interstitial H in amorphous In-Ga-Zn-O with an In:Ga:Zn atomic ratio of 2:1:3, number of atoms: 162, sample index: 1; DD-PBE0 (remark: a learned potential made the glass; the activation energy is too high, to judge by measurements); long-range migration barrier from the deepest site (charge +1): 1.36 eV
reaction Ru(dmpd)2* → Ru(dmpd)* + dmpd* on Ru(0001), dmpd: 2,4-dimethylpentadienyl; harmonic transition-state theory on RPBE//rev-vdW-DF2 (remark: the path may rise further; only an estimate, as no saddle converged; the reactant is unbound in this method, so this means little); log10 of the forward rate constant in s⁻¹ (200 °C): 9.2; log10 of the forward rate constant in s⁻¹ (300 °C): 9.7; log10 of the forward rate constant in s⁻¹ (400 °C): 10.1
elementary step CH3CNC(CH)CH2* → CH2C(CH)N* + CH3C* over Al/Cu-terminated CuAl2(101) (θ phase); harmonic transition-state theory on r2SCAN+rVV10//rev-vdW-DF2 (remark: the same calculation in rev-vdW-DF2 missed its lab check on barriers; the surface itself rearranges; a lower minimum than the products' lies just after the saddle); log10 of the backward rate constant in s⁻¹ (300 °C, per site at unit coverages): -0.3
transition state for N penetration into the Al-terminated Al3Ta(110) surface, nitrogen coverage 1.4 nm⁻², connecting the most favorable sites at most 2.15 Å and 2.15–5 Å beneath the surface; rev-vdW-DF2; largest displacement of a host atom: 0.35 Å; strain energy of the host lattice: 1.04 eV
hexagonal gallium mononitride, V_Ga–In_Ga, charge 0, spin 3/2, about Cs symmetry, nucleus: N with 3 Ga at 1.94 Å, with the most spin; PBEsol on HSE06 geometries; isotropic ¹⁴N hyperfine coupling a: 7.71 MHz; axial ¹⁴N hyperfine coupling b (A∥ = a + 2b): 9.65 MHz; quadrupole coupling eQVzz/h of ¹⁴N: 2.44 MHz; net spin on the atom (in its Voronoi cell): 0.648 electrons
unfunctionalized (10-10) face of ZnO in the wurtzite structure, surface Zn atom (bonded to 3 O, and to O of the adsorbate; level with the adsorbate-free surface's top heavy atom) beside intact adsorbed MoO2Cl2, 0.75 nm⁻² coverage; r2SCAN on r2SCAN+rVV10 geometries (remark: partly dissociated, with a bond stretched by over 18%; at best metastable, as a reacted form is lower); Bader charge of Zn (ground state): 1.31 e; Bader charge of Zn (with the core hole, counting its charge): 1.90 e
gaseous Zr(O)H, name: hydridooxozirconium; binary-encounter-Bethe (BEB) theory on G0W0 levels//ωB97X-D3(BJ) (remark: not checked against measurements); peak total electron-impact ionization cross section: 7.87 Å²; electron energy at the peak of the ionization cross section: 67 eV
Br-terminated Ge(100)-(2×1) (one Br per dimer atom), etch step (*Ge)2(*GeBr)GeBr + MeOH(g) → (*Ge)2(*GeBr)Ge(OCH3) + HBr(g) (MeOH replacing Br), in-plane cell area of 1.28 nm²; HSE06-D3(BJ)//r2SCAN+rVV10 (remark: its k-points omit Γ, so the gap may be too wide); computed gap of the thin slab with its surface states (before the step): 1.63 eV; highest occupied level of the slab (before the step, relative to vacuum): -6.29 eV; lowest unoccupied level of the slab (before the step, relative to vacuum): -4.66 eV; computed gap of the thin slab with its surface states (after the step, with any gaseous product gone): 1.65 eV; highest occupied level of the slab (after the step, with any gaseous product gone, relative to vacuum): -6.13 eV; lowest unoccupied level of the slab (after the step, with any gaseous product gone, relative to vacuum): -4.48 eV
a-In2O3, reaction In-O + HBr → In-Br + H-O of one molecule with one In-O bond, 3 typical bonds, averaged; PBE0-D3(BJ) on r2SCAN+rVV10 geometries (remark: the same calculation in r2SCAN+rVV10 missed its lab check on reaction energies; a learned potential made the glass; the search is unsure in glasses with a metal; many such bonds gave no path; at some sites the attacked bond doesn't fully break; at some sites the energy may include a settling of the glass; at some sites the gap nearly closes, so one determinant may be unreliable); reaction energy (from the free gas and the empty glass, negative if favourable): 0.92 eV
Al(CH3)3* on hfac-precovered Rh(211) (1.7 hfac/nm²), 1.78 nm² cell, hfac: hexafluoroacetylacetonate; r2SCAN+rVV10//rev-vdW-DF2 (remark: the same calculation in rev-vdW-DF2 missed its lab check on clean surfaces; the layer rearranges into a higher form than its reference, and a lower one may exist; an adsorbed state may be short-lived; it may split as it lands; the layer has a lower arrangement that the search missed; the search may have missed a lower arrangement of the layer; the slab's lower magnetic state isn't used); adsorption energy (negative if bound): -3.02 eV
HfZrO4 (hafnium zirconate) (space group Pc), C_O–C_O, polar orthorhombic phase, Hf and Zr in alternate (001) planes, charge +1, spin 1/2, on the O site with 2 Hf and 2 Zr at a mean 2.19 Å and the O site with 2 Hf and 2 Zr at a mean 2.19 Å, about C1 symmetry, nucleus: O with 2 Hf at 2.05 to 2.12 Å and 1 Zr at 2.06 Å, 2.71 Å from the atom with the most spin; HSE06 (remark: this charge is never the stable one); principal ¹⁷O hyperfine value (smallest in size): -4.19 MHz; principal ¹⁷O hyperfine value (middle in size): -4.62 MHz; principal ¹⁷O hyperfine value (largest in size): -16.4 MHz; core-polarization part of the isotropic ¹⁷O hyperfine coupling: 2.74 MHz
a-GaZnO (Ga:Zn = 1:2), O atom (bonded to 1 Ga and 3 Zn; 3.43 Å from the defect) at an O vacancy with one H 2.4 Å away (charge -1; as H on metal; the missing O was bonded to 1 Ga and 3 Zn; the metals nearest to the vacant site are Zn at 1.6 Å, Ga at 1.8 Å, Zn at 2.0 Å, Zn at 2.5 Å and Zn at 3.5 Å); r2SCAN (remark: such values missed their lab check; a learned potential made the glass; metals trap two of the electrons, and in HSE06 such forms are almost never as stable as charge +1); quadrupole coupling C_Q of ¹⁷O: -3.30 MHz; field-gradient asymmetry η: 0.63
zinc-blende InP (space group F-43m), Be on In's site next to N on P's site, charge +2, Cs symmetry, further mode above the host's phonon bands: the 4th highest of 4, largest on a P with 4 In as neighbours; r2SCAN; harmonic wavenumber: 350 cm-1
TiAlN2 (space group I41/amd), C_i, energetically preferred site, relative to C in diamond; RPBE on rescaled r2SCAN geometries (remark: not checked against measurements); solution energy (without zero-point energy): 4.36 eV
N vacancy near the interface of Si3N4 on the polar faces of Al0.25Ga0.75N, a-Si3N4, 5.0 Å from interface 1 on metal-polar Al0.25Ga0.75N(0001), site with 3 Si neighbours; HSE06 (remark: one site in one model; a metastable level; the glass itself may hold the carrier; includes a wider rearrangement of the stack; the carrier is trapped on other atoms nearby; this method missed its lab check); vertical level above valence band of Al0.25Ga0.75N (charge +2 to +1): 1.66 eV; relaxation energy after the vertical transition (charge +2 to +1): 0.88 eV; mass-weighted displacement ΔQ between the charge states (+2/+1): 1.6 amu^½ Å
alpha-cristobalite SiO2 (101) surface carrying 4.9 × 10¹⁴ single silanols/cm², band of the O-H stretch of weakly hydrogen-bonded OH bonded to Si (3 modes per cell) at the reacting site after the step O-SiMe3* + Al2Me6 → O-Al2Me5* + SiMe4 (earlier: SiMe3(NMe2) binds at O-H and loses NMe2 as HNMe2), simulation cell of 1.6 nm²; rev-vdW-DF2 (remark: not checked against measurements; the product may have lower forms); infrared intensity (per cell, field normal to the surface): 210 km/mol